monoclinic Co1 Ir1 Si2 (P21); r²SCAN; formation energy from the elements: -0.51 eV/atom
Mg2SnO4 (Pbam); r²SCAN (remark: doubtful: it includes the strain energy of another functional's geometry); formation energy from the elements: -2.46 eV/atom
θ-Al2O3 (C2/m); LDA (remark: doubtful: it includes the strain energy of another functional's geometry); formation energy from the elements: -3.37 eV/atom [experiment: Al2O3 (α, R-3c): formation enthalpy -400.4 kcal/mol (298.16 K)]
Sn3SiGe4 (P-43m); PBE; formation energy from the elements: 0.06 eV/atom
Cs2Y2Cd2Te5Se (Amm2); PBE; formation energy from the elements: -1.15 eV/atom
Ca1 Cl12 Mg4 Zn1, sheet; PBE+D3(BJ) (remark: doubtful: it includes the strain energy of another functional's geometry); formation energy from the elements: -1.89 eV/atom
monoclinic Bi1 Sb1 Te3 (C2/m); PBE+D3(BJ); formation energy from the elements: -0.18 eV/atom
2H-SnS2 (P-3m1), sheet, 1L nanosheet; MACE-MPA-0+D3(BJ) (machine-learned potential); formation energy from the elements: -0.46 eV/atom
FeB-type HfSi; rVV10 (remark: doubtful: it includes the strain energy of another functional's geometry); formation energy from the elements: -0.69 eV/atom [experiment: formation enthalpy -34 kcal/mol (298 K, listed as formation energy)]
monoclinic S5 Te3 V2 W2 (Cm); LDA (remark: doubtful: it includes the strain energy of another functional's geometry); formation energy from the elements: -0.69 eV/atom
orthorhombic Ge2 N4 Si1 (Imma); PBE (remark: doubtful: it includes the strain energy of another functional's geometry); formation energy from the elements: -0.28 eV/atom
tetragonal Na3 P1 Se4 (P-421c); revPBE; formation energy from the elements: -0.80 eV/atom